DFT results

r²SCAN+U gives SrFe₄O₈ (P-1, triclinic) an avg. Bader charge (Sr) of 1.70 e, an avg. Bader charge (Fe) of 1.92 e and an avg. Bader charge (O) of -1.17 e.
r2SCAN meta-GGA predicts that BaMg11Pd (C2/m) has a K_0 of 39 GPa.
r2SCAN meta-GGA predicts that LaYGe₂ (Amm2, orthorhombic) has a mean La Bader volume of 24.1 Å^3, a mean Y Bader volume of 18.4 Å^3 and a mean Ge Bader volume of 28.9 Å^3.
r2SCAN meta-GGA predicts that BaCa2MgNi (P4/mmm) has an ε_2^inter(3 eV) of 6.1 and an ε_2^inter(5 eV) of 3.3.
r²SCAN + SOC predicts that Hf₂ON₂ (P1, triclinic) has a r2SCAN gap with SOC of 2.42 eV.
r2SCAN meta-GGA gives BaMgGa₂Si (Imm2, orthorhombic) a Si 3p orbital occupancy per atom of 3.4 and an occupied Si 3p band centre relative to E_F of -2.75 eV.
r2SCAN meta-GGA gives HfGa2Al (I-4m2) a computed E_gap of 0.00 eV.
r2SCAN meta-GGA predicts that Ti12InGa3 (Pmmm) has a Ti 3d partial density of states at the Fermi level per eV per Ti atom of 1.02, an In 5s partial density of states at the Fermi level per eV per In atom of 0.020, an In 5p partial density of states at the Fermi level per eV per In atom of 0.32, a Ga 4s partial density of states at the Fermi level per eV per Ga atom of 0.019 and a Ga 4p partial density of states at the Fermi level per eV per Ga atom of 0.24.
r²SCAN+rVV10 gives SnBi3Sb4 (Amm2) a g(E_F) of 0.42 per eV per atom.
r2SCAN meta-GGA gives Ti₄ZnInC₂ (P-6m2, hexagonal) a bare Drude plasma energy of 3.87 eV, a minimum unscreened plasma energy over polarizations of 1.60 eV, an energy of the lowest-lying plasmon of 15.24 eV, a percentage of solar radiation absorbed by an opaque slab of 48 %, a visible light transmittance of a 10 nm film of 27 % and an energy width ΔE of the hyperbolic window of 0.00 eV.
r2SCAN meta-GGA gives WNi₆Pt₅ (Immm, orthorhombic) an avg. Bader charge (W) of 1.12 e, an avg. Bader charge (Ni) of 0.25 e and an avg. Bader charge (Pt) of -0.52 e.
r2SCAN meta-GGA predicts that CaCu₂SnS₄ (I-42m, tetragonal) has a S quadrupolar coupling constant C_Q (absolute value) of 19.7 MHz and a max. NQR freq. (S) of 10.6 MHz.